Calculated properties

monoclinic C6Co3LuSc2 in C2 / HSE06 / D(E) averaged from about 0.4 eV below to about 0.4 eV above EF 0.207 states/eV per atom / largest normal-mode wavenumber at the simulation cell's Brillouin-zone center 1420 cm⁻¹
trigonal CN5Ti2W4 in P3m1 / LAK / D(E) averaged from about 0.4 eV below to about 0.4 eV above EF 0.407 states/eV per atom
oP10-chromium tetraboride / revTPSS / D(E) averaged from about 0.4 eV below to about 0.4 eV above EF 0.117 states/eV per atom
tetragonal Co2NZn2 in P4/mmm / r2SCAN / D(E) averaged from about 0.4 eV below to about 0.4 eV above EF 0.567 states/eV per atom / spin polarisation in the vicinity of the Fermi level -40.92 % / largest normal-mode wavenumber at the simulation cell's Brillouin-zone center 628.2 cm⁻¹ / largest local magnetic moment (spin contribution) 0.898 μ_B
monoclinic NZnZr2 in C2/m / LDA / D(E) averaged from about 0.4 eV below to about 0.4 eV above EF 0.514 states/eV per atom
orthorhombic CrMoW in Fmm2 / rev-vdW-DF2 / D(E) averaged from about 0.4 eV below to about 0.4 eV above EF 0.701 states/eV per atom
ZnPdCu2 in P4/mmm / WC / D(E) averaged from about 0.4 eV below to about 0.4 eV above EF 0.230 states/eV per atom / largest normal-mode wavenumber at the simulation cell's Brillouin-zone center 257.7 cm⁻¹
rhombohedral Al2B5N6P in R3m / TM / D(E) averaged from about 0.4 eV below to about 0.4 eV above EF 0.039 states/eV per atom
tetragonal AgIn2LaMg3 in P-4m2 / PBEsol / D(E) averaged from about 0.4 eV below to about 0.4 eV above EF 0.481 states/eV per atom / Voigt–Reuss–Hill shear modulus 32.37 GPa / E_Hill 80.36 GPa / largest normal-mode wavenumber at the simulation cell's Brillouin-zone center 238.2 cm⁻¹ / ΔE_mix vs. P4/mmm LaAgIn5 and P4/mmm LaAgMg5 -89.61 meV atom⁻¹ / Voigt-Reuss-Hill Poisson ratio ν_VRH 0.241
tetragonal CaP2Ru2 in I4/mmm / LAK / D(E) averaged from about 0.4 eV below to about 0.4 eV above EF 0.292 states/eV per atom
trigonal PtS3Se5Ti3 in P3m1 / r2SCAN / D(E) averaged from about 0.4 eV below to about 0.4 eV above EF 0.261 states/eV per atom
orthorhombic platinum digermanide in Pnnm / r2SCAN / D(E) averaged from about 0.4 eV below to about 0.4 eV above EF 0.362 states/eV per atom
trigonal Mo2S5Te3Ti2 in P3m1, +2.25% uniaxial strain along [1-100], other dimensions held / HSE12s / D(E) averaged from about 0.4 eV below to about 0.4 eV above EF 0.187 states/eV per atom
tetragonal As6Hf4PbSn in I-42m, on the lattice of Hf4PbGeAs6 / r2SCAN / D(E) averaged from about 0.4 eV below to about 0.4 eV above EF 0.369 states/eV per atom
orthorhombic Fe4W in Fmmm / r2SCAN+rVV10 / D(E) averaged from about 0.4 eV below to about 0.4 eV above EF 0.633 states/eV per atom / spin polarisation in the vicinity of the Fermi level 3.15 % / largest local magnetic moment (spin contribution) 2.766 μ_B
triclinic As4NbO4Ta3 in P1 / r2SCAN+rVV10 / D(E) averaged from about 0.4 eV below to about 0.4 eV above EF 0.334 states/eV per atom
orthorhombic LaNNi2P in Cmcm / HSE06 / D(E) averaged from about 0.4 eV below to about 0.4 eV above EF 0.394 states/eV per atom
monoclinic Au7RhTi4 in C2/m / HISS / D(E) averaged from about 0.4 eV below to about 0.4 eV above EF 0.345 states/eV per atom / spin polarisation in the vicinity of the Fermi level 11.78 % / largest local magnetic moment (spin contribution) 1.383 μ_B / ΔE_mix vs. Cmmm TiRh2 and Cmmm TiAu2 30.36 meV atom⁻¹
Zr8Fe3Ni in P422 / HSE06 / D(E) averaged from about 0.4 eV below to about 0.4 eV above EF 0.636 states/eV per atom / largest normal-mode wavenumber at the simulation cell's Brillouin-zone center 276.9 cm⁻¹ / ΔE_mix vs. I4/mcm Zr2Ni and I4/mcm Zr2Fe -3.991 meV atom⁻¹
orthorhombic GeLuRu2Si in Fmm2 / AM05 / D(E) averaged from about 0.4 eV below to about 0.4 eV above EF 0.519 states/eV per atom
tetragonal InNbV2 in P4/mmm / r2SCAN+rVV10 / D(E) averaged from about 0.4 eV below to about 0.4 eV above EF 0.785 states/eV per atom / ΔE_mix vs. P4/mmm Nb3In and P4/mmm V3In 42.72 meV atom⁻¹
monoclinic Cd2In6Y3Zn in C2/m / LDA / D(E) averaged from about 0.4 eV below to about 0.4 eV above EF 0.390 states/eV per atom
monoclinic Ag3Mg2Si4Sr2Zn in Cm / PBEsol / D(E) averaged from about 0.4 eV below to about 0.4 eV above EF 0.378 states/eV per atom / ΔE_mix vs. P-3m1 SrMgAg2Si2 and P-3m1 SrMgZn2Si2 1.547 meV atom⁻¹
monoclinic BiCs4N4Sb3 in Cm / r2SCAN / D(E) averaged from about 0.4 eV below to about 0.4 eV above EF 0.605 states/eV per atom / largest normal-mode wavenumber at the simulation cell's Brillouin-zone center 2035 cm⁻¹ / ΔE_mix vs. C2/m CsBiN and C2/m CsSbN -0.722 meV atom⁻¹